Calculated properties

O vacancy in amorphous In–Ga–O with a cation ratio In:Ga of 1:2 (32 electron-trapping sites sampled, Fermi level at the CBM) was studied in HISS (remark: a learned potential made the glass; not checked against measurements), where its percentage of sites with q = 0 as the lowest-energy charge state equals 78 % and its percentage of sites with q = +2 as the lowest-energy charge state equals 22 %.
Within DD-PBE0, an O vacancy in amorphous In-Zn oxide (In:Zn = 1:3) (27 sampled sites that can trap electrons, Fermi level at the conduction band minimum) (remark: a learned potential made the glass; not checked against measurements) is found to have a percentage of sites with q = 0 as the lowest-energy charge state of 59 % and a percentage of sites with q = +2 as the lowest-energy charge state of 41 %.
an O vacancy in amorphous In-Ga-Zn oxide (In:Ga:Zn = 1:4:1) (32 sampled sites that can trap electrons, Fermi level at the conduction band minimum) was studied in DD-PBE0 (remark: a learned potential made the glass; not checked against measurements), where its percentage of sites with q = 0 as the lowest-energy charge state equals 100 %.
Within DD-PBE0, an O vacancy holding two H in amorphous Ga-Zn oxide (Ga:Zn = 1:1) (8 sampled sites that can trap electrons, Fermi level at the conduction band minimum) (remark: a learned potential made the glass; not checked against measurements) is found to have a percentage of sites with q = 0 as the lowest-energy charge state of 100 %.
O vacancy in amorphous Ga–Zn–O with a cation ratio Ga:Zn of 1:2 (28 electron-trapping sites sampled, Fermi level at the CBM) was studied in DD-PBE0 (remark: a learned potential made the glass; not checked against measurements), where its percentage of sites with q = 0 as the lowest-energy charge state equals 100 %.